compound, space group, case, functional, computed E_g^dir [eV]
Pb₃SrTa₂O₉, "P3̄m1, no. 164", on the lattice of Ba3SrTa2O9, HSEsol, 3.687
yttrium fluoride (YF₃), "P6₃/mmc, no. 194", -, LDA, 7.462